DFT results

- theta-Al2O3, defect pair of a Ga-for-Al substitution and an interstitial H atom, charge +1, C1 symmetry, atom: the defect's H, with 2 O as neighbours: r2SCAN bond angle θ(O-H-O) 179 deg, H...O separation to the closest acceptor toward which the O-H bond is directed 1.34 angstrom, O···O separation in the O–H···O contact with the nearest acceptor that the bond faces 2.43 angstrom, O-H···O angle to the nearest acceptor that the O-H bond points toward 179 deg